Within MS2, a neutral oxygen-site vacancy (VO) in Sr2OsO6 (#147) (27-atom cell) is found to have a net spin magnetization integrated over the cell of 2 μB and a highest spin magnetic moment among all atomic sites of 0.549 μB.

A neutral Sc-on-Mn antisite in ScMnAlS4 (Imma) (28-atom cell) was studied in r²SCAN (remark: doubtful: the moment doesn't fit the electron count, so bands are partly filled on this k-mesh), where its net spin magnetization integrated over the cell equals 4.855 μB and its highest spin magnetic moment among all atomic sites equals 4.435 μB.

Within r²SCAN+rVV10, a calcium-on-indium substitution (CaIn) in delafossite copper indium oxide (#166) (1 in 7) is found to have a net spin magnetization integrated over the cell of 1 μB and a highest spin magnetic moment among all atomic sites of 0.134 μB.

A lead-on-silver substitution (PbAg) in AgNi2AsO6 (#146) (1 in 4) was studied in PBEsol (remark: doubtful: the moment doesn't fit the electron count, so bands are partly filled on this k-mesh), where its net spin magnetization integrated over the cell equals 5.104 μB and its highest spin magnetic moment among all atomic sites equals 1.366 μB.

A neutral carbon antisite on the nitrogen site (CN) in a sheet of NiCuC4N4 (20-atom cell) was studied in MS-B86bl, where its net spin magnetization integrated over the cell equals 1 μB and its highest spin magnetic moment among all atomic sites equals 0.674 μB.

Within r²SCAN, a cesium-on-barium substitution (CsBa) (8-fold site) in tribarium silicate (#140) (1 in 12) is found to have a net spin magnetization integrated over the cell of 1 μB and a highest spin magnetic moment among all atomic sites of 0.359 μB.

Within PBEsol, Te substituting for Mo in wolframite-type NiMoO4 (P2/c) (1 in 4) (remark: not the ground state) is found to have a net spin magnetization integrated over the cell of 8 μB and a highest spin magnetic moment among all atomic sites of 1.506 μB.

A copper-on-tantalum substitution (CuTa) in fergusonite yttrium tantalate (#15) (12.5% Cu) was studied in r²SCAN, where its net spin magnetization integrated over the cell equals 2 μB and its highest spin magnetic moment among all atomic sites equals 0.656 μB.

A neutral F vacancy (site 1 of 3) in KTeOF3 (P21) (24-atom cell) was studied in r²SCAN, where its net spin magnetization integrated over the cell equals 1 μB and its highest spin magnetic moment among all atomic sites equals 0.129 μB.

Within r²SCAN, a cobalt-on-magnesium substitution (CoMg) in EuMg2H6 (#123) (1 in 8) is found to have a net spin magnetization integrated over the cell of 29 μB and a highest spin magnetic moment among all atomic sites of 6.701 μB.

A rhenium-on-tungsten substitution (ReW) in WAlO4 (#12) (1 in 6) was studied in r²SCAN+D3(BJ)-ATM, where its net spin magnetization integrated over the cell equals 1 μB and its highest spin magnetic moment among all atomic sites equals 0.461 μB.

Within HSE06+D3(BJ), Sb substituting for Te (site 1 of 4) in VTe2 (P-6m2) (12.5% Sb) is found to have a net spin magnetization integrated over the cell of 5.662 μB and a highest spin magnetic moment among all atomic sites of 2.036 μB.

Within r²SCAN, a chromium-on-gallium substitution (CrGa) in delafossite silver gallium oxide (#166) (1 in 7) is found to have a net spin magnetization integrated over the cell of 3.001 μB and a highest spin magnetic moment among all atomic sites of 2.877 μB.

Within SOGGA, N substituting for O (next to 2 Ti) in Ba3Ti2PbO9 (P-3m1) (1 in 18) is found to have a net spin magnetization integrated over the cell of 1 μB and a highest spin magnetic moment among all atomic sites of 0.499 μB.

A bismuth-on-lead substitution (BiPb) in MgPbF6 (#148) (1 in 4) was studied in PBEsol, where its net spin magnetization integrated over the cell equals 1 μB and its highest spin magnetic moment among all atomic sites equals 0.179 μB.

A silver-on-palladium substitution (Ag_Pd) (site 1 of 2) in TiAl3-type VPd3 (1 in 24) was studied in EV93 (remark: doubtful), where its net spin magnetization integrated over the cell equals 6.484 μB.